Computed values

We ran HSE12s on rock-salt cadmium oxide and found that its calculated smallest valence-to-conduction band gap at the same k-point is 2.497 eV. As measured, CdO (Fm-3m) has a smallest direct gap of 2.3 eV (approximate). When scandium oxyiodide (space group #12) is calculated with LDA, the directional harmonic mean hole mass ⟨1/mh*⟩⁻¹ is 0.677 m₀. When TiIrGe (space group P-6m2) is calculated with RPA@r²SCAN, the enthalpy of formation is -0.72 eV/atom. When IrAsTe (space group #29) (-1.5% uniaxial deformation along [010]) is calculated with HSE06, the maximum first-shell Te–neighbour separation r_max is 2.636 Å and the average transverse strain is 0.261 %. When CsCdH3 (space group #221) is calculated with LAK, the V/N is 16.8 A^3/atom. We ran rev-vdW-DF2 on iodine (space group #139) (at 4 GPa) and found that its N(E) within ~0.2 eV of EF is 0.478 states/eV per atom and its mean Fermi speed is 12.60 10⁵ m/s. When CH3F (space group #14) is calculated with LDA (remark: doubtful: it includes the strain energy of another functional's geometry), the enthalpy of formation is -0.66 eV/atom. When Co3Ir (space group #156) is calculated with optB88-vdW, the net spin moment is 1.19 Bohr magnetons per atom. When Mn6PdPt3Ni4 (space group #1) is calculated with HSE06 (remark: not the ground state), the net spin moment is 2.13 Bohr magnetons per atom. When Ga2SeS (space group #11) is calculated with PET-OMAD-S+D3(BJ) (machine-learned potential), the enthalpy of formation is -0.62 eV/atom. When CH3Cl (space group #14) is calculated with LDA, the calculated smallest valence-to-conduction band gap at the same k-point is 4.965 eV. We ran EAM (force field) on Pt8Cu (space group I4/mmm) and found that its V/N is 14.5 A^3/atom.